Simulation summary

Q: What does HSE06 give for hexagonal In2O3 in P6_3/mmc, hexagonal (6 GPa)?
A: The ΔV/V0 is -3.310 %.

Q: What does r2SCAN give for tetragonal S2Sr in I4/mcm, tetragonal?
A: The lowest optical-branch frequency at the BZ center (negative for an imaginary mode) is 86.43 cm^-1, the orientation-averaged phonon thermal conductivity at 300 K is 4.837 W/mK, the κL (⊥ c, 300 K) is 4.990 W/mK, the lattice thermal conductivity parallel to c (300 K) is 4.531 W/mK and the average κL at 300 K (isotopically pure) is 4.869 W/mK.